{"compound": "LiAg₄I₅", "space_group": "R3̄m", "system": "constrained to the Na₄LiI₅ lattice", "method": "r2SCAN", "calculated direct gap E_g,dir [eV]": 1.884}
{"compound": "CsGaSe2", "space_group": "C2/c", "method": "HSEsol", "calculated direct gap E_g,dir [eV]": 3.413}